Computed values

Compound & Space group & Method & Remark & Result \\
\hline
W$_{2}$NbTa$_{3}$C$_{3}$ & P3m1 & DFT (PBEsol) & - & volume 13.2 Å³/atom \\
Nb6CN5 & P-31m & PET-MAD-S 1.6 (machine-learned potential) & - & shear modulus (Hill average) 183.4 GPa; Young's modulus (Hill average) 444.5 GPa; elastic constant C11 504.0 GPa; elastic constant C12 178.0 GPa; elastic constant C13 88.16 GPa; elastic constant C33 598.3 GPa \\
AlRuSr$_{2}$O$_{6}$ & Fm$\bar{3}$m & SevenNet-0 (machine-learned potential) & not the ground state & energy of formation -2.32 eV/atom \\
Au$_{2}$LaGe$_{2}$ & I4/mmm & MS0 & - & density of states within about 0.2 eV of the Fermi level 0.279 states/eV per atom \\